First-principles data

We ran ωB97M-V/SMD//B3LYP-D4 on In–P bond cleavage in In(OH)₂(H₂O)-PH₂ (a cluster model of InP) by HF₂⁻ in aqueous solution (plus 3 explicit H2O, etchant conc. 1 M, route beginning with attachment of the incoming group to the metal) (remark: this method missed its lab check; includes the metal's uptake of water; the metal may hold too few waters) and found that its electronic energy ΔE of the product complex referenced to the free reactants is -70.9 kJ/mol. We ran ωB97M-V/SMD//B3LYP-D4 on the aqueous cleavage of the Ge-O bond of Ge(OH)3-OGeH3 (a cluster model of GeO2) by H3PO4 (3 further explicit waters, etchant at 1 mol/L, associative path) (remark: this method missed its lab check) and found that its electronic energy ΔE of the product complex referenced to the free reactants is -51.9 kJ/mol. When Si–O bond cleavage in Si(OSiH₃)₂(OH)-OSiH₃ (a cluster model of SiO₂) by HF₂⁻ in aqueous solution (extra explicit waters: 3, etchant: 1 M, mechanism: associative) is calculated with ωB97M-V/SMD//B3LYP-D4 (remark: this method missed its lab check), the electronic energy ΔE of the product complex referenced to the free reactants is -49.6 kJ/mol. We ran ωB97M-V/SMD//B3LYP-D4 on the aqueous cleavage of the Ge-Si bond of Ge(SiH3)(OH)2-SiH3 (a cluster model of SiGe) by NH2O⁻ (3 further explicit waters, etchant at 1 mol/L, associative path) (remark: this method missed its lab check) and found that its electronic energy ΔE of the product complex referenced to the free reactants is -77.7 kJ/mol. When OH⁻ attack on the H-rich nitride or polysilazane model cluster SiH(NH₂)₂-NHSiH₃ in water with rupture of the Si–N bond (extra explicit waters: 3, etchant: 1 M, mechanism: associative) is calculated with ωB97M-V/SMD//B3LYP-D4 (remark: this method missed its lab check), the electronic energy ΔE of the product complex referenced to the free reactants is -93.8 kJ/mol. When the aqueous cleavage of the Hf-O bond of Hf(OH)3-OTi(OH)3 (a cluster model of doped or mixed HfO2) by H2O2 (keeping its O-O bond) (plus 3 explicit H2O, etchant conc. 1 M, route beginning with attachment of the incoming group to the metal) is calculated with ωB97M-V/SMD//B3LYP-D4 (remark: this method missed its lab check; includes the metal's uptake of water; the metal may hold too few waters; forms with a further bridge, which can be much lower, were left out), the electronic energy ΔE of the product complex referenced to the free reactants is -85.1 kJ/mol. We ran ωB97M-V/SMD//B3LYP-D4 on Si–N bond cleavage in Si(NHSiH₃)₃-NH₂ (a silicon nitride cluster model) by OH⁻ with N(CH₃)₄⁺ in aqueous solution (associative mechanism, 3 additional explicit waters, preformed etchant complex at 1 mol/L) (remark: this method missed its lab check) and found that its electronic energy ΔE of the product complex referenced to the free reactants is -123.7 kJ/mol. We ran ωB97M-V/SMD//B3LYP-D4 on the aqueous-phase attack of the H₂PO₄⁻ ion that cleaves the Si–N bond of Si(NHSiH₃)₂F-NHSiH₃ (a cluster representing silicon nitride) (extra explicit waters: 3, etchant: 1 M, mechanism: associative) (remark: this method missed its lab check) and found that its electronic energy ΔE of the product complex referenced to the free reactants is -71.7 kJ/mol. We ran ωB97M-V/SMD//B3LYP-D4 on the aqueous cleavage of the Si-N bond of Si(OH)3-NHSiH3 (a cluster model of silicon nitride) by water (helped by NH4⁺) (extra explicit waters: 3, etchant: 1 M, mechanism: associative) (remark: this method missed its lab check) and found that its electronic energy ΔE of the product complex referenced to the free reactants is -75.9 kJ/mol. When the aqueous cleavage of the Ta-O bond of TaO(OH)2-OTaO(OH)2 (a cluster model of Ta2O5) by H3PO4 (3 further explicit waters, etchant at 1 mol/L, a path on which the metal first binds the new group) is calculated with ωB97M-V/SMD//B3LYP-D4 (remark: this method missed its lab check; includes the metal's uptake of water; the metal may hold too few waters; forms with a further bridge, which can be much lower, were left out), the electronic energy ΔE of the product complex referenced to the free reactants is -157.4 kJ/mol. When the aqueous cleavage of the Si-N bond of Si(NH2)2F-NHSiH3 (a cluster model of silicon nitride) by H3PO4 (1 further explicit water, etchant at 1 mol/L, associative path) is calculated with ωB97M-V/SMD//B3LYP-D4 (remark: this method missed its lab check), the electronic energy ΔE of the product complex referenced to the free reactants is -177.5 kJ/mol. When the cleavage of the Si–N bond of the silicon nitride cluster model Si(NH₂)₂F-NH₂ by H₃PO₄ in aqueous solution (extra explicit waters: 3, etchant: 1 M, mechanism: associative) is calculated with ωB97M-V/SMD//B3LYP-D4 (remark: this method missed its lab check), the electronic energy ΔE of the product complex referenced to the free reactants is -210.5 kJ/mol. We ran ωB97M-V/SMD//B3LYP-D4 on Si–O bond cleavage in Si(OH)₂F-OSi(OH)₃ (a cluster model of SiO₂) by H₂O₂ in aqueous solution with the reagent's O–O bond left intact (extra explicit waters: 3, etchant: 1 M, mechanism: associative) (remark: this method missed its lab check) and found that its electronic energy ΔE of the product complex referenced to the free reactants is -27.7 kJ/mol. When the breaking of the silicon–silicon bond in SiH₂(OH)-Si(SiH₃)(GeH₃)₂ (a molecular model of SiGe) by the F⁻ ion in water (extra explicit waters: 3, etchant: 1 M, mechanism: associative) is calculated with ωB97M-V/SMD//B3LYP-D4 (remark: this method missed its lab check), the electronic energy ΔE of the product complex referenced to the free reactants is -121.6 kJ/mol. When the aqueous cleavage of the Si-O bond of Si(OH)2-O in the ring Si(OH)2O(Si(OH)2O) (a cluster model of strained SiO2) by water (helped by H3PO4) (3 further explicit waters, etchant at 1 mol/L, associative path) is calculated with ωB97M-V/SMD//B3LYP-D4 (remark: this method missed its lab check), the electronic energy ΔE of the product complex referenced to the free reactants is -148.4 kJ/mol. When the aqueous cleavage of the Si-Si bond of SiH(OH)-SiH2 in the ring SiH(OH)(SiH2)3 (a cluster model of amorphous silicon) by OH⁻ (extra explicit waters: 3, etchant: 1 M, mechanism: associative) is calculated with ωB97M-V/SMD//B3LYP-D4 (remark: this method missed its lab check), the electronic energy ΔE of the product complex referenced to the free reactants is -214.2 kJ/mol. When In–O bond cleavage in InF₂(H₂O)-OIn(OH)₂(H₂O) (a cluster model of In₂O₃) by HF₂⁻ in aqueous solution (plus 3 explicit H2O, etchant conc. 1 M, route beginning with attachment of the incoming group to the metal) is calculated with ωB97M-V/SMD//B3LYP-D4 (remark: this method missed its lab check; includes the metal's uptake of water; the metal may hold too few waters; forms with a further bridge, which can be much lower, were left out), the electronic energy ΔE of the product complex referenced to the free reactants is -150.8 kJ/mol. When the cleavage of the Si–Si bond in the Si cluster model SiH₂(OH)-SiH₃ by aqueous HF₂⁻ (extra explicit waters: 3, etchant: 1 M, mechanism: associative) is calculated with ωB97M-V/SMD//B3LYP-D4 (remark: this method missed its lab check), the electronic energy ΔE of the product complex referenced to the free reactants is -169.9 kJ/mol. When the wet-etch step in which HCl in water breaks the Ge-O bond of Ge(OH)₂F-OSiH₃ (cluster model of the oxide formed on SiGe) (associative mechanism, 3 additional explicit waters, preformed etchant complex at 1 mol/L) is calculated with ωB97M-V/SMD//B3LYP-D4 (remark: this method missed its lab check), the electronic energy ΔE of the product complex referenced to the free reactants is -38.6 kJ/mol. When the aqueous cleavage of the Si-Si bond of SiH(OH)2-SiH3 (a cluster model of silicon) by OH⁻ (3 further explicit waters, etchant at 1 mol/L, associative path) is calculated with ωB97M-V/SMD//B3LYP-D4 (remark: this method missed its lab check), the electronic energy ΔE of the product complex referenced to the free reactants is -189.7 kJ/mol. When the aqueous cleavage of the Hf-O bond of Hf(OH)3-OTi(OH)3 (a cluster model of doped or mixed HfO2) by HF (3 further explicit waters, etchant at 1 mol/L, a path on which the metal first binds the new group) is calculated with ωB97M-V/SMD//B3LYP-D4 (remark: this method missed its lab check; includes the metal's uptake of water; the metal may hold too few waters; forms with a further bridge, which can be much lower, were left out), the electronic energy ΔE of the product complex referenced to the free reactants is -143.2 kJ/mol. When Si–N bond cleavage in Si(NH₂)₃-N(CH₃)SiH₃ (a cluster model of SiCN) by HF together with H₃O⁺ in aqueous solution (associative mechanism, 3 additional explicit waters, preformed etchant complex at 1 mol/L) is calculated with ωB97M-V/SMD//B3LYP-D4 (remark: this method missed its lab check), the electronic energy ΔE of the product complex referenced to the free reactants is -301.0 kJ/mol. When the aqueous Si(CH₃)(NH₂)₂-NHSiH₃ + F⁻ reaction (Si–N cleavage, SiCN cluster model) (extra explicit waters: 3, etchant: 1 M, mechanism: associative) is calculated with ωB97M-V/SMD//B3LYP-D4 (remark: this method missed its lab check), the electronic energy ΔE of the product complex referenced to the free reactants is -11.8 kJ/mol. When the aqueous cleavage of the Zn-O bond of Zn(OH)(H2O)2-OZn(OH)(H2O)2 (a cluster model of an oxide of In, Ga, Zn or Sn, such as IGZO or ITO) by two HF (3 additional explicit water molecules, 1 M preassociated etchant, incoming ligand binds to the metal first) is calculated with ωB97M-V/SMD//B3LYP-D4 (remark: this method missed its lab check; includes the metal's uptake of water; the metal may hold too few waters; forms with a further bridge, which can be much lower, were left out), the electronic energy ΔE of the product complex referenced to the free reactants is -144.0 kJ/mol.